First-principles data

Crystal; Case; Theory; Remark; Result
clean C54-TiSi₂(001); "C atom (in C4H10N; bonded to 3 H and C, and to Ti of the surface) of reacted Ta(NtBu)(NEt2)3 (split into C12H29N3Ta (on Si and Ti) and C4H10N (on Si and Ti)), surface coverage 0.64 nm⁻²"; RPBE ΔSCF on r2SCAN+rVV10 geometries; "its lab check passed, but had no case like this; the thin slab distorts; the surface is metastable, as it has a lower form; other products may be lower"; C 1s core-level binding energy relative to EF (calibrated against one experimental peak) 285.26 eV
an isolated pair of neutral Pd and Bi atoms; lowest electronic state found, relative to the separate atoms; scalar-relativistic PBE0; not checked against measurements; "interaction energy at a separation of 0.4 Å 8443.3 eV; interaction energy at a separation of 0.45 Å 5907.0 eV; interaction energy at a separation of 0.5 Å 4273.0 eV; interaction energy at a separation of 0.6 Å 2399.8 eV; interaction energy at a separation of 0.7 Å 1392.8 eV; interaction energy at a separation of 0.8 Å 828.1 eV"
gas-phase dissociation Nb(NtBu)(NEt2)3 → Nb(NEt2)3 + NtBu; -; r2SCAN-D4//ωB97X-D3(BJ); not checked against measurements; BDE at 0 K 5.52 eV
interstitial O near the interface of amorphous HfO2 on amorphous InGaZnO4; 0.5 Å into the amorphous HfO2 from interface 1, bonded to 1 Hf + 1 O + 1 Zn at charge 0, bonded to 1 Hf + 1 In + 1 Zn at charge -2; HSE06; "one site in one model; includes a wider rearrangement of the stack; not converged with the cell's size; its depth differs with its charge; this method missed its lab check"; "E(0/-2) − EV, with EV of amorphous InGaZnO₄ 2.01 eV; EC − Et (0/-2, a-InGaZnO₄) 0.62 eV; E(0/-2) − EV, with EV of amorphous HfO₂ 1.73 eV; EC − Et (0/-2, a-HfO₂) 3.82 eV"
gaseous BrF3; name: bromine trifluoride; ωB97M-V//ωB97X-D3(BJ); -; "cation relaxation energy (E_relaxed − E_neutral geometry) -0.30 eV; ΔE_relax (anion, neutral geometry → anion geometry) -1.76 eV"
gas-phase protolysis MoCp(CO)2(NO) + N2H4 → Mo(NH2NH)(CO)2(NO) + CpH; -; transition-state theory with Eckart tunneling on ωB97M-V//ωB97X-D3(BJ); this method missed its lab check on rates; "log10(k∞/k_coll) at 100 °C -24.1; log10(k∞/k_coll) at 200 °C -20.3; log10(k∞/k_coll) at 300 °C -17.8; log10(k∞/k_coll) at 400 °C -16.0"
Mo((CH3)3CN)2(N(CH3)2)2 adsorbed on Mo(110) precovered with 9.1 NH per nm²; 1.75 nm² cell; optB88-vdW//rev-vdW-DF2; "the same calculation in rev-vdW-DF2 missed its lab check on clean surfaces; it may split as it lands; it binds differently on the clean surface"; change in E_ads with respect to the pristine surface (positive = less strongly bound) 3.32 eV
K single atom on divacancy-defective freestanding h-BN monolayer; transition state for permeation through the layer; r2SCAN+rVV10; -; "out-of-plane distance from the center plane of the sheet 0.00 Å; net atomic charge of K from Bader analysis 0.75 e; Hirshfeld atomic spin moment, K 0.07 μB; total magnetic moment 1 μB; shortest K–N distance d_min 2.18 Å; shortest K–B distance d_min 2.52 Å"
amorphous 4:2:3 indium-gallium-zinc oxide; "O atom (bonded to 3 In and 1 Zn; 3.03 Å from the defect) at an O vacancy holding one H (charge -1; as H on metal; the missing O was bonded to 2 In and 2 Ga; nearest metals In at 1.5 Å, Zn at 1.7 Å, In at 2.3 Å, Ga at 2.8 Å and Ga at 3.7 Å)"; LAK on r2SCAN geometries; "such values missed their lab check; a learned potential made the glass; metals trap two of the electrons, and in HSE06 such forms are almost never as stable as charge +1; the sign means little, as η is near 1"; ¹⁷O quadrupolar coupling constant C_Q 1.64 MHz
amorphous InGaZnO₄; "O vacancy (charge +1; the missing O was bonded to 1 In and 2 Ga; nearest metals Ga at 2.2 Å, In at 2.3 Å, Ga at 2.9 Å, In at 2.9 Å and Zn at 3.6 Å)"; r2SCAN; "not checked against measurements; a learned potential made the glass; this form is never the stable one in HSE06"; "square root of the second central moment of the full EPR spectrum due to In, Ga and H hyperfine interactions 185.6 mT; standard deviation of the full EPR spectrum due to In, Ga and H hyperfine splittings excluding the largest-contributing nucleus 50.2 mT; spin delocalization (participation ratio, fraction of the ~170-atom cell) 0.052"
the reaction IrI2* → IrI* + I* on Si-terminated IrSi(011) (axes b < a < c); -; r2SCAN+rVV10//rev-vdW-DF2; this method puts whole depositions too far uphill; reaction energy at infinite separation of the adsorbed species 0.09 eV
anatase TiO₂ supercell of 16 formula units with 1 Ti replaced by Ca and 2 H added interstitially; lowest-energy configuration found, zero stress, space group C2, axes of the ideal anatase cell with a ≤ b; PBEsol on r2SCAN+rVV10 geometries; not checked against measurements; "average a-axis dynamical effective charge of titanium 6.23 e; average Z*bb(Ti) 6.23 e; mean Z*cc(Ti) 5.56 e; average a-axis dynamical effective charge of calcium 2.55 e; average Z*bb(Ca) 2.55 e; mean Z*cc(Ca) 2.62 e"
free-standing (101) slab of tetragonal (P42/nmc) HfO₂ with 5 cation layers; indexed with a = 3.6 Å, b = 3.6 Å, c = 5.2 Å, 1 × (O → 2 F) per 45 Å² surface cell on each side; r2SCAN+rVV10; "not checked against measurements; it may have no barrier to the lower form; only metastable"; "average bond length of surface F bonded to 1 cation 1.90 Å; Bader charge averaged over surface F atoms with 1 cation–F bond -0.68 e; average bond length of 2-fold coordinated surface F 2.22 Å; average q_Bader of surface F bound to 2 cations -0.78 e; average bond length of 3-fold coordinated surface O 2.15 Å; average q_Bader of surface O bound to 3 cations -1.32 e"
H/Si(100)-(2×1) at one H per dimer atom; "reaction Si-H* + MoO2Cl2 → Si-MoO2Cl* + HCl at a full inhibitor layer of butylphosphonic acid (bound by BuPO3H2 + H* → PC4H10O3* + H2; 5.1 per nm²), less one molecule per cell,, 1.18 nm² periodic slab, gas held at 10 Pa"; transition-state theory on HSE06-D3(BJ)//r2SCAN+rVV10; "not checked against measurements; a higher saddle may lie on the way; from a constrained structure, not a true saddle; the true top may be higher; with estimated vibrations"; log10 of the first-order rate constant for reaction of the adsorbed species, in s⁻¹, at 400 °C -7.9
reactant complex of the gas-phase protolysis Ru(dmpd)2 + HCOOH → Ru(HCOO)(dmpd) + Hdmpd; "singlet; Hdmpd: 2,4-dimethyl-1,3-pentadiene, dmpd: 2,4-dimethylpentadienyl"; ωB97X-D3(BJ); -; "Ru-C bond length (bond that breaks during the reaction) 2.17 Å; Mayer bond order for the ruthenium–carbon bond that undergoes cleavage in the reaction 2.79; H-O bond length (bond that breaks during the reaction) 0.99 Å; Mayer bond order for the hydrogen–oxygen bond that undergoes cleavage in the reaction 0.84; ruthenium–oxygen distance for the bond that the reaction forms 3.69 Å; Ru-O Mayer bond order (bond formed by the reaction) 0.00"
amorphous 1:2:1 indium-gallium-zinc oxide; "O atom (bonded to 2 In, 1 Ga and 1 Zn; 2.91 Å from the defect) at an O vacancy holding two H (charge +2; as one H on metal and a hydroxyl; the missing O was bonded to 1 Ga and 3 Zn; nearest metals Zn at 1.8 Å, Zn at 1.9 Å, Zn at 2.1 Å, Ga at 2.4 Å and In at 3.4 Å)"; HSE06 on r2SCAN geometries; "such values missed their lab check; a learned potential made the glass"; ¹⁷O quadrupolar coupling constant C_Q 2.81 MHz